Computed values

When RaBaSe2 in R-3m, #166 is calculated with DFT (r2SCAN), the electron band mass is 0.43 m_e.

When Be2Zn3Se4Te in R3m, #160 is calculated with SevenNet-0 (machine-learned potential), the lowest optical phonon frequency at Γ (imaginary shown as negative) is 37.63 cm⁻¹.